Calculated properties

a-InGaZnO4 obtained at a quenching rate of 270 K ps⁻¹, In atom (bonded to 5 O at 2.02 to 2.32 Å), defect-free quenched configuration #6; DFT (r2SCAN) (remark: such values missed their lab check, which had only other elements; a learned potential made the glass); ¹¹⁵In quadrupolar coupling constant C_Q: 216 MHz; asymmetry parameter of the nuclear quadrupole interaction: 0.51